First-principles data

Within r²SCAN, GdAlO<sub>3</sub> (gadolinium aluminate) (Pnma, No. 62) is found to have a cell volume per atom of 12.8 Å3/atom.
Pd5Pt3SiAs15 (R3) was studied in r²SCAN, where its total magnetic moment per atom equals 0.00 μB/atom.
Rb<sub>2</sub>CuMgAlTe<sub>4</sub> (C222, No. 21) was studied in r²SCAN+rVV10, where its E<sub>form</sub> equals -0.89 eV per atom.
Y<sub>2</sub>Ta<sub>3</sub>Ge<sub>4</sub> (P4<sub>1</sub>2<sub>1</sub>2, No. 92) was studied in r²SCAN, where its incompressibility equals 146 GPa.
GaVI<sub>2</sub>Br (Cmcm, No. 63) was studied in r²SCAN+rVV10, where its maximum local moment m<sub>max</sub> equals 2.45 Bohr magnetons, its magnetisation μ<sub>0M</sub> equals 0.00 T and its min(E<sub>non</sub>-FM) − E<sub>FM</sub> equals -86 meV per magnetic atom.
MoC (molybdenum monocarbide) (I4<sub>1</sub>md, No. 109) was studied in r²SCAN, where its incompressibility equals 367 GPa.
Hf<sub>2</sub>ZrO<sub>6</sub>(102) (P4<sub>2</sub>/nmc, No. 137) (against: GaN) was studied in band alignment (HSE06, as a correction to r²SCAN) (remark: about 0.6 eV less on a face of like energy), where its conduction-band discontinuity ΔE<sub>C</sub> with respect to GaN (HSE06 hybrid functional) equals 1.61 eV.
Within r²SCAN, Pb<sub>2</sub>TiGeO<sub>6</sub> (Fm-3m, No. 225) is found to have a G of 107 GPa and an elastic modulus of 273 GPa.
Zr36Au17C18P (P-6m2) was studied in r²SCAN, where its crystal density equals 9.36 g/cm3, its decomposition energy (negative if stable) equals 82 meV per atom, its cohesive energy E<sub>c</sub> equals 6.38 eV per atom and its electronic density of states at the Fermi level N(E<sub>F</sub>) equals 0.75 per eV per atom.
Within r²SCAN, LiMgAl (Fddd, No. 70) is found to have a cell volume per atom of 20.6 Å3/atom.
Within r²SCAN, Rb3IrO5 (Cmcm) is found to have a decomposition energy per O<sub>2</sub> released of 1.75 eV per molecule and a mass of O<sub>2</sub> liberated in step 1 per unit mass of starting material of 3.0 %.
Within HSE, SnTa<sub>4</sub>Nb<sub>4</sub>O<sub>21</sub> (P2/c, No. 13) is found to have a calculated electronic band gap of 2.77 eV.
Within the study of adsorption in HSE06 (starting from r²SCAN+rVV10's structures), the (103) surface of SrCa2GeI2 (F222) is found to have a CO adsorption energy (HSE06) of -0.61 eV.
Ti<sub>10</sub>O<sub>19</sub> (C2/m, No. 12) was studied in r²SCAN, where its cell volume per atom equals 11.3 Å3/atom.
Within r²SCAN, ordered PbZr<sub>0.75</sub>Ti<sub>0.25</sub>O<sub>3</sub>(021) (Pm, No. 6) is found to have a surface energy per unit area of 0.99 J m⁻².
La3Mg3HfTaO12 (Ia-3) was studied in r²SCAN, where its G equals 74 GPa and its elastic modulus equals 188 GPa.
AgZnAl (P-3m1, No. 164) was studied in r²SCAN, where its crystal density equals 7.02 g/cm3, its decomposition energy (negative if stable) equals 42 meV per atom, its cohesive energy E<sub>c</sub> equals 2.64 eV per atom and its electronic density of states at the Fermi level N(E<sub>F</sub>) equals 0.27 per eV per atom.
ordered Ta<sub>0.25</sub>Nb<sub>0.75</sub>N (P-6, No. 174) was studied in r²SCAN, where its E<sub>form</sub> equals -1.35 eV per atom.
Ba<sub>3</sub>Ni<sub>17</sub>Ga<sub>10</sub> (R-3m, No. 166) was studied in r²SCAN, where its crystal density equals 7.55 g/cm3, its decomposition energy (negative if stable) equals 67 meV per atom, its cohesive energy E<sub>c</sub> equals 4.07 eV per atom and its electronic density of states at the Fermi level N(E<sub>F</sub>) equals 0.49 per eV per atom.
Within r²SCAN, Ca<sub>2</sub>MgSeS<sub>2</sub> (P3m1, No. 156) is found to have a total magnetic moment per atom of 0.00 μB/atom.
Within r²SCAN, N at an interstitial site in Zr<sub>3</sub>Si<sub>2</sub> (P4/mbm, No. 127) is found to have a binding energy of a single interstitial N atom of 2.79 eV, a volume change on inserting one N atom of 3.0 Å3 and a change in total magnetic moment of the cell on adding one N atom of 0.00 Bohr magnetons.
Within mBJ, K<sub>2</sub>AgSbS<sub>3</sub> (P2<sub>1</sub>3, No. 198) is found to have a calculated E<sub>g</sub>^dir − E<sub>g</sub> (mBJ) of 0.02 eV.
Within r²SCAN, Nb<sub>3</sub>MoMnBeSi<sub>2</sub> (C2/m, No. 12) is found to have a cell volume per atom of 14.4 Å3/atom.
AgBeGaO<sub>3</sub> (R3m, No. 160) was studied in HSE, where its calculated minimum vertical gap between the valence and conduction bands equals 3.96 eV and its calculated electronic band gap E<sub>g</sub> with SOC included equals 2.79 eV.